First-principles data

Compound  Case  Theory  Remark  Result
gaseous PH(iPr)  name: hydrido(isopropyl)phosphorus  ωB97M-V//ωB97X-D3(BJ)  -  P 3p share of the orbital emptied by vertical ionization 93 %; root-mean-square radius of the orbital emptied by vertical ionization 1.6 Å
dissociative electron attachment to gas-phase NiBr(NH2) producing NiBr⁻ and NH2  -  ωB97M-V//ωB97X-D3(BJ)  not checked against measurements; a ground state's spin is unsure  thermochemical threshold energy at 0 K 1.59 eV
iridium–bismuth neutral-atom pair in isolation  lowest-energy state found, separate α and β spatial orbitals  scalar-relativistic r2SCAN  -  net number of unpaired spins (1.8 Å apart) 0.00; net number of unpaired spins (2 Å apart) 0.00; net number of unpaired spins (2.2 Å apart) 0.00; net number of unpaired spins (2.4 Å apart) 2
gas-phase abstraction Cu(iPr-amd) + H → Cu(CH3CH(CH2)NC(CH3)NCH(CH3)CH3) + H2  iPr-amd: N,N'-diisopropylacetamidinate  ωB97M-V//ωB97X-D3(BJ)  -  Eckart tunneling factor at the highest transition state (100 °C) 4; Eckart tunneling factor at the highest transition state (200 °C) 2.4; Eckart tunneling factor at the highest transition state (300 °C) 1.9; Eckart tunneling factor at the highest transition state (400 °C) 1.6